Computed values

Formula & Symmetry & Theory & E_f [eV per atom] \\
\hline
CsCuBrF2 & Cmcm & r2SCAN+U & -1.90 \\